First-principles data

[RPBE at r2SCAN's lattice] diamond (carbon), N on a lattice site neighboring N on a lattice site, charge +1, D3d symmetry: ⟨d(N–C)⟩ over 3 neighbours of the defect's second N atom = 1.479 Å, mean separation of one of the defect's two nitrogen atoms from 3 neighbouring carbon atoms = 1.479 Å
[ωB97M-V//r2SCAN+rVV10 with a CCSD(T) cluster correction] amorphous SiO2 with 4.1 OH per nm², etch step (*O)3SiF + HF(g) + NH3(g) → (*O)2SiF2 + *OH + NH3(g) (HF breaking the Si-O back bond, with NH3 as the proton's relay), at a site where one Si atom starts bonded to F at 1.59, O at 1.60, O at 1.63, O at 1.63 Å, 1.45 nm² cell (remark: r2SCAN+rVV10 missed its lab check on barriers; one patch of a glass that a learned potential made; one site of one small amorphous model; the reference surface relaxed to a lower form; the surface is metastable, as it has a lower form): barrier height measured from the adsorbed state = 0.54 eV, relative energy of the transition state, with the separated reactants as zero = -0.87 eV, ETS − E_products(ads) = 0.81 eV
[DFT-r2SCAN] Si (silicon) (space group Fd-3m, no. 227), substitutional Pd on the Si site at a perfect 60° dislocation, Burgers vector 1/2⟨110⟩, line along ⟨110⟩, glide plane (111), core structure: glide set, with a 5/7 ring and its core atoms paired along the line, one defect per 15.4 Å of line (remark: this method missed its lab check): segregation energy to the dislocation with EF at VBM + 0.21 eV, sign chosen so that positive means attraction = 1.90 eV, segregation energy to the dislocation with EF at VBM + 0.34 eV, sign chosen so that positive means attraction = 1.93 eV
[RPBE-D3//r2SCAN+rVV10] HNMe2 adsorbed on Ge(110), with one H on each top Ge atom, coverage 0.74 per nm², intact (remark: not checked against measurements): adsorption energy, negative when adsorption is favourable = -0.30 eV
[DFT-PBEsol] Cl solute atom at the [1-10]-axis Σ3 symmetric tilt CSL boundary on the (111) plane of bcc W, one solute atom per 0.70 nm² (remark: only its sign in r2SCAN was checked against measurements): ΔW_sep per solute atom (Rice-Wang), solute at the most stable site of either fracture surface, negative for embrittlement = -4.43 eV
[RPBE on r2SCAN geometries] W2C (ditungsten carbide) (space group P-31m, no. 162), vacancy-mediated migration of Cd, on W's site, paired with a vacancy of W (remark: not checked against measurements; activation energies built on it missed their lab check): in-plane migration barrier, (001) plane = 3.33 eV, upper bound on the migration barrier for three-dimensional diffusion = 3.56 eV, energy of the highest solute–vacancy exchange transition state above the lowest-energy solute–vacancy pair = 3.33 eV
[LAK with a full core hole on r2SCAN geometries] amorphous InGaZnO4 of low density (4.75 g/cm³), O atom (neighbours In at 2.08 Å (which has 5 O), In at 2.09 Å (6 O), In at 2.12 Å (5 O)), defect-free, quenched sample 6, 1 eV broadening, energy scale calibrated to ZnO's measured peak (remark: not checked against measurements; a learned potential made the glass): absolute height of the 1st of 2 peaks in the oxygen K-edge absorption spectrum = 0.81 Mb, σ_abs at O K-edge peak 2 of 2 = 0.91 Mb
[harmonic transition-state theory on rev-vdW-DF2] surface reaction Al(CH3)3Cl(ads) + MoCl4(ads) → Al(CH3)2Cl(ads) + Mo(CH3)Cl4(ads) on Mo(111) (remark: this method missed its lab check on barriers; the path may rise further; the barrier may be far too high, as the path may not begin at the reactant's lowest pose; only an estimate, as no saddle converged; further bonds break past the saddle): base-10 logarithm of the per-site forward rate constant in s⁻¹ at 200 °C and unit coverages = 5.7, base-10 logarithm of the per-site forward rate constant in s⁻¹ at 300 °C and unit coverages = 6.8, base-10 logarithm of the per-site forward rate constant in s⁻¹ at 400 °C and unit coverages = 7.6, log10 of the backward rate constant in site⁻¹ s⁻¹ at 300 °C and unit coverages = -5.3